{"formula": "Mo2Se3Te", "sg": "P3m1, No. 156", "case": "-0.75% uniaxial strain along [0001]", "xc": "PBE+D3(BJ)", "lattice parameter along the a axis [angstrom]": 3.333, "c-axis length [angstrom]": 12.87, "mass per unit volume [g cm⁻³]": 7.461, "avg. NN distance r_NN [angstrom]": 2.562, "distance from tellurium to the closest atom in its first coordination shell [angstrom]": 2.702, "distance from Te to its farthest first-shell neighbor [angstrom]": 2.702}
{"formula": "K3PS2Se2", "sg": "Fmm2, No. 42", "xc": "DFT-LDA", "effective mass of electrons [m_0]": 0.67}
{"formula": "Ge3STe2", "sg": "P-3m1, No. 164", "xc": "WC", "ΔH_f [eV/atom]": -0.2}
{"formula": "LaCrTeO6", "sg": "P-31c, No. 163", "case": "+2.25% uniaxial strain along [11-20]", "xc": "r2SCAN meta-GGA", "total magnetic moment per atom [Bohr magnetons per atom]": 0.3}
{"formula": "CoPt3Ni2Si3", "sg": "P3m1, No. 156", "xc": "TPSS", "remark": "doubtful: it includes the strain energy of another functional's geometry", "ΔH_f [eV/atom]": -0.3}
{"formula": "Hf2Zr2NbN5", "sg": "I4/mmm, No. 139", "xc": "PET-OMAD-S (machine-learned potential)", "cell volume per atom [Å^3/atom]": 11}
{"formula": "α-quartz SiO2", "sg": "P3221, No. 154", "case": "+2% biaxial strain in the (0001) plane", "xc": "PET-OMat-S+D3(BJ) (machine-learned potential)", "strain-induced change in total energy [meV atom⁻¹]": 2.916, "mean biaxial stress (tension positive) [GPa]": 1.810}
{"formula": "Li2Ni3Ga", "sg": "R-3m", "xc": "DFT (PBEsol)", "remark": "without LO-TO splitting", "highest phonon wavenumber at q = 0 (without LO–TO splitting) [1/cm]": 367}